First-principles data

trigonal magnesium antimonide, neutral Mg interstitial, -1.5% biaxial strain in the (0001) plane, 45-atom supercell
functional: GGA-PBEsol
theoretical HOMO-LUMO gap: 0.000 eV

C15 MgCu₂
functional: r²SCAN
unit-cell parameter a: 6.962 Å
lab value: a = 7.03 Å (C15 (Cu2Mg type))

CaCo₂S₄ (space group #227)
functional: DFT-LDA
theoretical band gap: 0.75 eV

corundum-type vanadium sesquioxide, (0001) slab, slab thickness = 9.6 Å
functional: GGA-PBE
electron work function: 3.27 eV
lab value: V2O3 (R-3c): work function 4.9 eV (average for clean surface)

TeSe (space group #5), (100) slab, slab thickness = 11.0 Å
functional: GGA-PBEsol
remark: doubtful: it includes the strain energy of another functional's geometry
surface formation energy: 0.54 J m-2

Sb₂SSeTe (space group #160), nanosheet, number of layers: 3
functional: PBE+D3(BJ)
remark: doubtful
ionization potential (IP): 4.71 eV

VSnSe₄ (space group #10), nanosheet, 1L
functional: PBE+D3(BJ)
electron work function: 5.43 eV

beta-Si3N4 (space group P63/m), (0001) surface, 5.9 Å film
functional: PBEsol+D3
remark: doubtful: it includes the strain energy of another functional's geometry
surface formation energy: 3.09 J m-2
lab value: Si3N4 (phase not stated): mean surface energy 1.8 J/m² (clean powder)